Computed values

Crystal & Symmetry & System & Method & Formation energy [eV atom⁻¹] \\
\hline
Rb3YCl6 & R-3 & - & r2SCAN0 & -2.49 \\
NaMn4AsSe3 & P1 & - & r2SCAN+rVV10 & -0.80 \\
Ba7Au5P7 & P-6m2 & non-spin-polarized & GGA-PBE & -0.87 \\
YbTaO4 & P2/c & - & r²SCAN & -3.36 \\
cubic rubidium hexaiodostannate & - & - & GGA-PBE & -0.87 \\
Fe2MnGa & P4/mmm & no spin & r²SCAN & 0.49 \\
Cs2NaTiF6 & Fm-3m & - & r²SCAN & -3.35 \\
CoS2O6 & R-3 & - & r2SCAN+U & -1.40 \\